Calculated properties

Compound; Space group; Theory; Theoretical bandgap energy [eV]
monoclinic Sn2Pt2S4Te3Se; Cm, No. 8; HSE12s; 0.81
orthorhombic HgZn3SeS3; Pmm2, No. 25; rMGGAC; 2.07
trigonal Sr2CaTe3; P-3m1, No. 164; LDA; 1.59
monoclinic Ta2O3; C2/c, No. 15; HSE12s+SOC; 0.00